- InTe, nanosheet, parallel-stacked bilayer, Te on top of Te: PBE+D3(BJ) conduction band minimum below the vacuum level 3.96 eV
- MgI₂, nanosheet, bilayer, 180° twist, I on top of I: r2SCAN+D3(BJ) conduction band minimum below the vacuum level 2.51 eV